DFT results

r²SCAN+rVV10 predicts that Co5PtNi4 (P3m1) (remark: doubtful: it includes the strain energy of another functional's geometry) has a ΔHf of 0.0 eV/atom.

PET-OMat-S (machine-learned potential) gives cubic GaCuSi (F-43m) (lattice fixed to that of AgGaSi) a minimum optical phonon frequency ω_min at the Γ point (imaginary modes negative) of 35.38 cm⁻¹.

GGA-PBEsol predicts that a sheet of Mg2H2O3 (+1.5% biaxial strain in its plane) (remark: without LO-TO splitting) has an ω_max(Γ) of 3829 cm⁻¹.

GGA-PBEsol gives Ga4As3Sb (Cm) (+1% biaxial strain in the (001) plane) a cell volume per atom of 24 A^3/atom.